At the GW (G0W0@r²SCAN) level, SrAu₂GeS₄ [No. 23] shows a calculated E_gap of 1.97 eV.
According to r²SCAN with HSE06 band edges, copper-site manganese in AgCuAl₂S₄ [No. 121] has a (+/0) thermodynamic transition level above the valence band edge of 2.48 eV and a (+/0) thermodynamic transition level below the conduction band edge of 0.10 eV.
At the DFT-r2SCAN level, Mg₅Hg₃ [No. 193] shows an EFG V_zz (Hg) of 13.9 ×10²¹ V/m², an asymmetry parameter of the electric field gradient at Hg of 0.01, a magnitude of the Hg quadrupole coupling constant of 130 MHz and a highest pure quadrupole resonance frequency of mercury of 65.1 MHz.
According to r²SCAN + SOC, FeTaO₄ [No. 13] has a m_orb(Fe) for M ∥ [−0.60 0 1] of 0.015 μ_B and an orbital magnetic moment of iron with spins along the b axis of 0.014 μ_B.
At the DFT-r2SCAN level, the 197Au Mössbauer parameters of Sr₈RhPdAu₂ [No. 10] shows a quadrupole splitting (QS) at the Au site of -0.39 mm/s, an EFG V_zz (Au) of -3.68 ×10²¹ V/m² and an asymmetry parameter of the electric field gradient at Au of 0.05.
According to r²SCAN+rVV10 shifted to the HSE06 gap, CdCl₆ [No. 2] has an Abbe number (ν_d) of 19.
At the GW (G0W0@HSE06) level, stannite Cu2HgSiTe4 [I-42m] shows a calculated min. direct gap of 1.05 eV, a calculated E_gap with SO coupling of 0.89 eV and a calculated smallest same-k valence-to-conduction gap with SOC of 0.89 eV.
At the r²SCAN+rVV10 level, Sr₆PdP₂N [No. 14] shows a nearest-neighbour bond length d(Sr–N) of 2.58 angstrom, a nearest-neighbour bond length d(Sr–Pd) of 2.97 angstrom and a nearest-neighbour bond length d(Sr–P) of 3.04 angstrom.
At the r²SCAN + SOC level, LiMn₃Se₂S₄ [No. 164] shows a Se orbital moment for magnetization along the c axis of 0.017 μ_B and an orbital moment per Se atom (M ∥ a) of 0.018 μ_B.
At the r²SCAN with HSE06 band edges level, oxygen-site fluorine in m-LaNbO₄ (8f site at (0.15, 0.29, 0.66), most favorable growth conditions for the defect) shows a formation energy with the Fermi level at midgap of -0.52 eV.
At the r²SCAN with HSE06 band edges level, oxygen-site nitrogen in zircon-type YVO₄ (remark: further charges may be stable) shows a (3+/2+) thermodynamic transition level above the valence band edge of 0.81 eV.
According to DFT-r2SCAN, Ti2IrPt5 [Pbam] has an EFG V_zz (Ir) of -5.45 ×10²¹ V/m² and an asymmetry parameter of the electric field gradient at Ir of 0.18.
At the r²SCAN+rVV10 with HSE06 band edges level, K on Ba's site in Ba2GaGeN [P21/m] (site 2e at 0.19 0.25 0.38, in the growth that favours it most) shows a formation energy with the Fermi level at midgap of 0.74 eV.
At the r²SCAN+rVV10 level, CsRb₂PuCl₈ [No. 10] shows a net magnetization of 0.00 μB per atom.
According to r²SCAN + SOC, Ta₂Fe₃Ir [No. 194] has a magneto-crystalline anisotropy energy density K_MCA of -9.85 MJ/m³ and an anisotropy energy E_ani of -1.7 meV per magnetic atom.
According to r²SCAN with HSE06 band edges, zinc-site manganese in BeZnSi₂As₄ [No. 82] (at the defect's most favorable μ limit) (remark: further charges may be stable) has a formation energy with the Fermi level at midgap of 0.39 eV.
According to r²SCAN+rVV10 shifted to the HSE06 gap, C₃₂H₃₆Br₂N₄ [No. 2] has a coefficient of direct absorption for 589 nm light of 41 per μm.
At the r²SCAN+rVV10 level, KHgSbTe₃ [No. 36] shows an asymmetry parameter of the electric field gradient at K of 0.24, an EFG V_zz (Hg) of -11.9 ×10²¹ V/m² and an asymmetry parameter of the electric field gradient at Hg of 0.84.
At the r²SCAN + SOC level, Y4MgMn3O12 [P-1] shows a magneto-crystalline anisotropy energy density K_MCA of 0.22 MJ/m³, an anisotropy energy E_ani of 0.10 meV per magnetic atom, an anisotropy field of 0.98 T, a hardness parameter κ of 0.92 and a theoretical (BH)_max of 66 kJ/m³.
According to HSE06 + SOC, Sr₅P₃F [No. 193] has a Seebeck tensor component S_aa at 900 K without doping of 518 uV/K and a thermoelectric power of the undoped crystal parallel to the c axis at 900 K of 473 uV/K.
At the DFT-r2SCAN level, V₂IrSi₂ [No. 127] shows a magnitude of the Ir quadrupole coupling constant of 152 MHz, a highest pure quadrupole resonance frequency of iridium of 76.0 MHz and an EFG V_zz (Si) of 2.16 ×10²¹ V/m².
According to r²SCAN+rVV10 with HSE06 band edges, monoclinic BiSe₂(100) on an orthorhombic ScAlN₂(110) [wurtzite (10-10)] substrate has a VBO (BiSe₂ relative to ScAlN₂) of 1.00 eV and a CBO (BiSe₂ relative to ScAlN₂) of -2.51 eV.
According to r²SCAN + SOC, Ti₅Co₄Ag [No. 123] has a magneto-crystalline anisotropy energy density K_MCA of 0.0086 MJ/m³ and an anisotropy energy E_ani of 0.0019 meV per magnetic atom.
At the r²SCAN + SOC level, Y2CoRhZn [Imm2] shows a m_orb(Y) for M ∥ [0.06 0 1] of -0.002 μ_B, a m_orb(Co) for M ∥ [0.06 0 1] of 0.073 μ_B, a m_orb(Rh) for M ∥ [0.06 0 1] of 0.012 μ_B, a m_orb(Y) for M ∥ [1 0 −0.03] of -0.004 μ_B, a m_orb(Co) for M ∥ [1 0 −0.03] of 0.061 μ_B and a m_orb(Rh) for M ∥ [1 0 −0.03] of 0.007 μ_B.
According to DFT-r2SCAN, Zr3CoIr2Ga2Al [Amm2] has a magnitude of the Ir quadrupole coupling constant of 802 MHz and a highest pure quadrupole resonance frequency of iridium of 403 MHz.
According to DFT-r2SCAN, the 193Ir Mössbauer parameters of FeCoRhIr [No. 47] has a quadrupole splitting (QS) at the Ir site of 1.55 mm/s, an EFG V_zz (Ir) of 9.91 ×10²¹ V/m² and an asymmetry parameter of the electric field gradient at Ir of 0.28.
At the r²SCAN + SOC level, K₅CuSb₂ [No. 166] (remark: The undoped crystal's own electrons and holes change the coefficient by 10 μV/K or more up to 10¹⁸ per cm³ at 900 K, and the second set's often at heavier doping and lower temperature too. Those values hang on the gap, and on giving electrons and holes the same relaxation time. r2SCAN usually makes a gap too narrow. HSE06 gives these bands a gap of 1.34 eV) shows a Seebeck tensor component S_aa at 600 K without doping of -915 uV/K and a thermoelectric power of the undoped crystal parallel to the c axis at 600 K of -960 uV/K.
According to r²SCAN + SOC, conduction-band electrons in Ba(BF₄)(PF₆) [No. 189] has a thermopower S with 1e+21 carriers/cm³ at room temperature of -10 uV/K.
At the r²SCAN + SOC level, Co₂Ni₅Cu₂ [No. 12] shows a m_orb(Co) for M ∥ [1 0 −0.03] of 0.085 μ_B.
According to r²SCAN+rVV10 with HSE06 band edges, pyrite-type CuS₂(100)/cubic PbS(100) (remark: this method failed a lab check: a barrier's change between two metals on one substrate) has an n-type SBH of 0.51 eV.
At the DFT-r2SCAN level, LaIrSi2 [Cmcm] shows an EFG V_zz (Ir) of 3.91 ×10²¹ V/m² and an asymmetry parameter of the electric field gradient at Ir of 0.96.
According to r²SCAN+rVV10, MgHgTe₂ [No. 122] has an EFG V_zz (Hg) of 0.28 ×10²¹ V/m² and an asymmetry parameter of the electric field gradient at Hg of 0.00.